Computed values

crystal; space group; theory; remark; result
As2Cu3KO10; C2/m; r2SCAN; "has imaginary modes; may be too low, without LO-TO splitting"; max. phonon frequency 875 cm^-1
IORb3; P6_3/mmc; r2SCAN+rVV10; -; "max. phonon frequency 320 cm^-1; mean phonon frequency 102 cm^-1; Debye temperature from the first moment of the phonon density of states 195 K; widest gap in the phonon density of states 54 cm^-1; zero-point energy 18.9 meV per atom; heat capacity per unit mass at constant volume and 298 K 0.303 J/(g K)"
orthorhombic GaLuO3; -; r2SCAN; -; "max. phonon frequency 674 cm^-1; mean phonon frequency 342 cm^-1; Debye temperature from the first moment of the phonon density of states 656 K; widest gap in the phonon density of states 15 cm^-1; zero-point energy 63.6 meV per atom; heat capacity per unit mass at constant volume and 298 K 0.332 J/(g K)"
Hg2MgSe3; Imm2; r2SCAN+rVV10; -; "max. phonon frequency 300 cm^-1; highest LO phonon frequency at Γ 300 cm^-1"
BiSe2; C2/m; r2SCAN+rVV10; -; "max. phonon frequency 266 cm^-1; mean phonon frequency 112 cm^-1; Debye temperature from the first moment of the phonon density of states 215 K; widest gap in the phonon density of states 63 cm^-1; zero-point energy 20.8 meV per atom; heat capacity per unit mass at constant volume and 298 K 0.198 J/(g K)"
Ba4Ga2S5Te2; P4/mbm; r2SCAN+rVV10; -; "max. phonon frequency 378 cm^-1; highest LO phonon frequency at Γ 378 cm^-1; mean phonon frequency 149 cm^-1; Debye temperature from the first moment of the phonon density of states 286 K; widest gap in the phonon density of states 96 cm^-1; zero-point energy 27.7 meV per atom"
HoNaO7P2; P2_1/c; r2SCAN; -; "max. phonon frequency 1250 cm^-1; highest LO phonon frequency at Γ 1247 cm^-1; mean phonon frequency 470 cm^-1; Debye temperature from the first moment of the phonon density of states 902 K; widest gap in the phonon density of states 151 cm^-1; zero-point energy 87.4 meV per atom"
α-Hf2O(PO4)2; C2/m; r2SCAN; -; "max. phonon frequency 1265 cm^-1; highest LO phonon frequency at Γ 1264 cm^-1; mean phonon frequency 482 cm^-1; Debye temperature from the first moment of the phonon density of states 925 K; widest gap in the phonon density of states 220 cm^-1; zero-point energy 89.7 meV per atom"
Bi2ClInS4; C2/m; r2SCAN+rVV10; -; "max. phonon frequency 306 cm^-1; mean phonon frequency 165 cm^-1; Debye temperature from the first moment of the phonon density of states 317 K; widest gap in the phonon density of states 0 cm^-1; zero-point energy 30.7 meV per atom; heat capacity per unit mass at constant volume and 298 K 0.268 J/(g K)"
O2SnSr; Pmmn; r2SCAN+rVV10; -; "max. phonon frequency 700 cm^-1; highest LO phonon frequency at Γ 700 cm^-1"
Al16Pd7Sc6; Fm-3m; r2SCAN; -; "max. phonon frequency 378 cm^-1; mean phonon frequency 216 cm^-1; Debye temperature from the first moment of the phonon density of states 415 K; widest gap in the phonon density of states 16 cm^-1; zero-point energy 40.2 meV per atom; heat capacity per unit mass at constant volume and 298 K 0.452 J/(g K)"
Ag2Ga2STe3; C2; r2SCAN+rVV10; -; "max. phonon frequency 343 cm^-1; highest LO phonon frequency at Γ 343 cm^-1; mean phonon frequency 134 cm^-1; Debye temperature from the first moment of the phonon density of states 257 K; widest gap in the phonon density of states 60 cm^-1; zero-point energy 24.9 meV per atom"